DFT results

the gas-phase silylation Hf(CH3O)4 + SiH4 → Hf(CH3O)3(SiH3) + CH3OH; ωB97X-D3(BJ); d(Hf–Si) of the new bond in the first product 2.73 Å; Mayer's bond order for the new hafnium-silicon bond in the first-listed product 0.85; partial atomic charge (Hirshfeld) on Hf in product 1 0.76 e; r_H–O (new bond in product 2) 0.96 Å; MBO of the newly formed H–O bond in product 2 0.98